zinc-blende ZnS(110) at one H$_2$S per top Zn, of which 1/3 have split into SH and H, surface S atom (bonded to H and Zn, and to Hf of the adsorbate; accepting an H bond from S, donating an H bond to S; level with the adsorbate-free surface's top heavy atom) beside reacted HfCl4 (turned into Cl4H2HfS (with H2S from the slab, on S and Zn)), θ = 0.82 nm⁻²
functional: r²SCAN+rVV10
remark: the surface is metastable, as it has a lower form; other products may be lower
internuclear distance of the sulfur-hydrogen bond: 1.35 Å
internuclear distance of the sulfur-zinc bond: 2.32 Å
bond length between surface S and adsorbate Hf: 2.71 Å
H···acceptor distance of the hydrogen bond donated to S: 2.70 Å
r(H···A) as hydrogen-bond acceptor from S–H: 2.66 Å